Calculated properties

When the reaction O-Y(MeCp)2* + H2O → O-Y(MeCp)(OH)* + MeCpH (co-reactant's ligand exchange; following O-H* + Y(MeCp)3 → O-Y(MeCp)2* + MeCpH; the grafted Y is bonded to one O and one OH of the surface) on α-cristobalite SiO2(101) with a single-silanol density of 4.9 nm⁻² (simulation box cross-sectional area: 1.63 nm2) is calculated with r2SCAN+rVV10 (remark: this method missed its lab check on barriers), the activation energy Ea measured from the adsorbed state is 0.87 eV, the ΔE‡ relative to separated reactants is -0.15 eV and the backward activation energy from the adsorbed product complex is 0.33 eV.

When the reaction Si-H* + P(NMe2)3 → Si-P(NMe2)2* + HNMe2 (ligand exchange on a hydrogen-ended surface) on H-terminated Si(100)-(2×1) with one H per dimer atom (simulation box cross-sectional area: 1.18 nm2) is calculated with r2SCAN+rVV10 (remark: not checked against measurements), the activation energy Ea measured from the adsorbed state is 1.12 eV, the ΔE‡ relative to separated reactants is 0.61 eV and the overall energy barrier including desorption (largest rise from any state to a subsequent one) is 1.12 eV.

We ran ωB97M-V//r2SCAN+rVV10 on the ligand transfer O* + COF2 → O-COF* + F*, which hands F to a top In atom (originally bonded to 5 O) on clean In2O3(111) slab with the bixbyite structure (periodic surface cell, 1.78 nm² in area) (remark: not checked against measurements; a barrierless path may exist; a higher saddle may lie on the way; the saddle covers only a later part of the step) and found that its Ea from the adsorbed state is 0.10 eV and its energy of the transition state relative to the isolated reactants is -1.40 eV.

We ran r2SCAN+rVV10 on the reaction O-H* + WF6 → O-WF5* + HF (first ligand exchange) on hydroxylated monoclinic HfO2(-111), with 2.3 terminal OH, 2.3 bridging OH and 2.3 H2O per nm² (1.31 nm² cell) (remark: this method missed its lab check on barriers; a higher saddle may lie on the way) and found that its activation energy Ea measured from the adsorbed state is 1.11 eV and its ΔE‡ relative to separated reactants is -1.68 eV.

We ran r2SCAN+rVV10 on the reaction Cl* + H* → HCl(g) (recombinative desorption) at two bonded surface atoms (Ga-Cl and P-H) on (110) surface of GaP, otherwise clean (simulation box cross-sectional area: 1.25 nm2) (remark: this method missed its lab check on barriers) and found that its Ea is 1.48 eV, its backward activation energy from the adsorbed product complex is 0.26 eV and its overall energy barrier including desorption (largest rise from any state to a subsequent one) is 1.59 eV.

We ran r2SCAN+rVV10 on the reaction H(g) + Cl* → HCl(g) (abstraction by a radical) at a surface Si atom on otherwise H-covered 4H-SiC(0001) (a neighbouring Si bears H, 0.98 nm² cell) (remark: this method missed its lab check on barriers) and found that its Ea from the adsorbed state is 0.48 eV, its apparent activation energy (TS relative to the separated reactants) is 0.46 eV and its backward barrier from the adsorbed products is 0.33 eV.

We ran HSE06-D3(BJ)//r2SCAN+rVV10 on the etch step *Al + *OH + HCl(g) → *Al-Cl + H2O(g) (HCl turning OH into H2O) on hydroxylated α-Al2O3(0001), with 5.1 terminal OH and 5.1 bridging OH per nm² (1.37 nm² cell) (remark: not checked against measurements; a barrierless path may exist; a higher saddle may lie on the way; the saddle covers only a later part of the step) and found that its forward barrier from the starting geometry of the path is 0.05 eV, its E(TS) − E(separated reactants) is -0.73 eV and its overall energy barrier (largest increase from any state to a subsequent one, including desorption) is 0.73 eV.

We ran rev-vdW-DF2//r2SCAN+rVV10 on the reaction PH3(g) → PH2* + H* (dissociative adsorption) at the two atoms of one dimer (bare C and bare C) on diamond(001) (2×1), H-covered apart from the site (slab model with a 1.01 nm² lateral cell) (remark: r2SCAN+rVV10 missed its lab check on barriers; a lower path may exist) and found that its Ea from the adsorbed state is 0.28 eV, its apparent activation energy (TS relative to the separated reactants) is 0.06 eV, its backward reaction barrier is 3.05 eV and its overall energy barrier (largest rise from any state to a later one) is 0.28 eV.

When the ligand transfer F* + NbCl5 → Cl* + NbFCl4, which hands Cl to a top Al atom (originally bonded to 6 F) on 6-coordinate surface site on α-AlF3(01-12) (periodic surface cell, 1.92 nm² in area) is calculated with HSE06-D3(BJ)//r2SCAN+rVV10 (remark: r2SCAN+rVV10 missed its lab check on barriers; a higher saddle may lie on the way; a lower path may exist), the Ea from the adsorbed state is 1.24 eV, the energy of the transition state relative to the isolated reactants is -0.45 eV and the backward barrier from the adsorbed product state is 1.05 eV.

We ran r2SCAN+rVV10 on the reaction Ga-O + H2O → Ga-OH + H-O of one molecule with one Ga-O bond in amorphous-phase InGaZnO4 (attack at Ga with 4 O nearest neighbors, breaking a typical 1.84 Å bond to O, which has 2 Ga and 1 Zn neighbors and bond angles of 118° and 122° with that bond) (remark: barely checked against measurements; a learned potential made the glass; other bonds change too; probably about 0.2 eV too low, to judge by coupled cluster on molecules; the search is unsure in glasses with a metal; includes the molecule's move from another atom, where it may react more easily; the attacked bond doesn't fully break) and found that its activation energy Ea from the lowest-energy pre-reaction state at the bond is 0.20 eV.

When the reaction CH3* + H* → CH4(g) (recombinative desorption) at two bonded surface atoms (In-CH3 and P-H) on otherwise clean InP(110) (1.47 nm² cell) is calculated with r2SCAN+rVV10 (remark: this method missed its lab check on barriers; a higher saddle may lie on the way), the Ea is 1.76 eV and the backward barrier from the adsorbed products is 2.08 eV.

We ran ωB97M-V//r2SCAN+rVV10 on the reaction Ga(CH3)2* + H* → GaCH3* + CH4(g) (elimination from an adsorbed fragment; the group's CH3 leaves with the other site's H) at two bonded surface atoms (Ge-Ga(CH3)2 and Ge-H) on otherwise H-terminated Ge(110) (slab model with a 1.36 nm² lateral cell) (remark: not checked against measurements) and found that its Ea is 2.16 eV and its backward barrier from the adsorbed products is 1.46 eV.